Compound & Space group & Case & Method & Remark & Result & observed \\
\hline
Sc$_2$Ga$_3$AlN$_6$ & P2/m & - & PBE & - & mean atomic volume 10.2 Å^3/atom & - \\
LiCr$_3$O$_8$ & Pnnm & FM state & revTPSS & - & magnetization M 0.25 μB/atom & - \\
WCuAl4 & Cmme & - & EAM (force field) & doubtful: it relaxed to a cell whose proportions differ from the given one's by over 8% & bulk modulus K 83 GPa & - \\
Pb$_2$HfTiO$_6$ & P4/mmm & at p = 5 GPa & LDA & - & calculated electronic band gap 1.51 eV & - \\
Cd2HfSnO6 & R3 & on the lattice of Zn2HfSnO6 & HSE06+D3(BJ) & - & calculated electronic band gap 3.98 eV & - \\
Pb3Ti2SnO9 & P4mm & -0.75% biaxial strain in the (001) plane & PBEsol & - & cell parameter a 3.913 Å; lattice parameter c 12.71 Å; crystal density 8.360 g cm⁻³; average nearest-neighbour interatomic distance 2.040 Å; distance from tin to the closest atom in its first coordination shell 1.979 Å; longest Sn bond length in the first coordination shell 2.026 Å & - \\
Rb2Te & P63/mmc & at 6 GPa & vdW-DF-cx & - & conduction-band effective mass 0.27 m₀ & - \\
ScPb$_2$TaO$_6$ & Amm2 & - & r2SCAN & doubtful & conduction-band effective mass 0.84 m₀ & - \\
YGa3O6 & R3 & -3% biaxial strain in the (0001) plane & PBEsol & doubtful: it includes the strain energy of another functional's geometry & E$_{strain}$ 8.259 meV per atom & - \\
RuSi$_2$ & I4/mmm & - & PET-OMat-S (machine-learned potential) & - & formation energy per atom -0.20 eV per atom & RuSi2 (phase not stated): formation enthalpy = -16 kcal/mol, or -0.231 eV/atom (298 K) \\
LiMg2Mn3O8 & R3m & - & PBEsol & - & calculated electronic band gap 0.00 eV & - \\
Ga$_3$ScO$_6$ & R3 & - & SevenNet-l3i5 (machine-learned potential) & without LO-TO splitting & highest phonon wavenumber at q = 0 (without LO–TO splitting) 635 cm-1 & - \\
HfO$_2$ & Pa$\bar{3}$ & - & r2SCAN & - & crystal density 10.18 g cm⁻³; average nearest-neighbour interatomic distance 2.106 Å; cell parameter a 5.160 Å; avg. NN distance at the Hf site (6 neighbors) 2.106 Å & HfO2 (phase not stated): density = 10.108 g/cm³ (X-ray diffraction) \\
HfSi3O8 & C2/m & on the lattice of GeSi3O8 & PBEsol & - & hole eff. mass (directional harmonic avg.) 1.408 m₀ & - \\
K2NiF4-type Sr$_2$TiO$_4$ & - & at p = 5 GPa & PBEsol & - & cell parameter a 3.833 Å; lattice parameter c 12.38 Å; crystal density 5.241 g cm⁻³; average nearest-neighbour interatomic distance 2.075 Å; distance from oxygen to the closest atom in its first coordination shell 1.916 Å; longest O bond length in the first coordination shell 1.975 Å & Sr2TiO4 (I4/mmm) at ambient pressure: density = 4.7 g/cm³; Sr2TiO4 (K2NiF4 type, I4/mmm) at ambient pressure: a = 3.88, c = 12.6 Å (X-ray diffraction) \\
WS2 & - & sheet, +1.5% biaxial strain in its plane & PBE & without LO-TO splitting & highest phonon wavenumber at q = 0 (without LO–TO splitting) 422 cm-1 & - \\
CoNiSi$_4$ & P4/mmm & +0.5% equibiaxial strain in (001) & PBE & - & cell parameter a 3.840 Å; lattice parameter c 5.343 Å; crystal density 4.847 g cm⁻³; average nearest-neighbour interatomic distance 2.331 Å; distance from cobalt to the closest atom in its first coordination shell 2.328 Å; longest Co bond length in the first coordination shell 2.328 Å & - \\
Al$_2$PN & P$\bar{4}$m2 & - & PBE & - & bulk modulus K 118 GPa & - \\
FePtPdNi & Pmmm & +1% uniaxial deformation along [010] & PBE & - & density of states within about 0.2 eV of the Fermi energy 0.798 states/eV per atom; average v$_F$ 3.202 10⁵ m/s; spin polarization P close to the Fermi level -56.78 %; highest spin magnetic moment among all atomic sites 3.292 μ_B; E$_{strain}$ 0.850 meV per atom; uniaxial tensile stress (negative in compression) 1.821 GPa & - \\
rutile SnO2 & P42/mnm & +3.6% shear strain between [001] and [100] & LDA & without LO-TO splitting & highest phonon wavenumber at q = 0 (without LO–TO splitting) 750 cm-1 & unstrained SnO2 (rutile, P42/mnm): highest zone-centre phonon = 776 cm⁻¹ (single crystal, B2g, Raman) \\
ZnO & P42/mnm & - & revPBE+D3(BJ) & - & conduction-band effective mass 0.17 m₀ & ZnO (P63mc): electron mass = 0.24 m_e (298 K) \\
InScAl$_2$N$_4$ & P$\bar{4}$2m & - & PBEsol & - & mean atomic volume 12.5 Å^3/atom & - \\
YSc2N3 & C2/m & - & PBE & without LO-TO splitting & highest phonon wavenumber at q = 0 (without LO–TO splitting) 599 cm-1 & - \\
wolframite-type ScTaO$_4$ & P2/c & - & PBEsol & - & calculated electronic band gap 4.11 eV & - \\